1. 1L-NbOI2 (NbOI2-type), at +4% strain along the metal-oxygen chain axis with the other axis held, uniform polarization reversal at fixed lattice, at the transition state: r2SCAN+rVV10 (remark: not checked against measurements) shortest Nb–O bond length for 6-coordinate Nb 1.78 Å, maximum Nb–O bond length for Nb with coordination number 6 2.27 Å, shortest Nb–I bond length for 6-coordinate Nb 2.78 Å, maximum Nb–I bond length for Nb with coordination number 6 2.89 Å